First-principles data

formula  symmetry  case  functional  result
MgLa3N  Pmmm  -3% biaxial strain in the (010) plane, other dimensions held  hybrid DFT (HSE06)  calculated bandgap energy 0.0 eV
LiNbIrAl  P-42m  (100) biaxial strain, ε = -0.8%  hybrid DFT (HSE06)  volume 14 Å³ per atom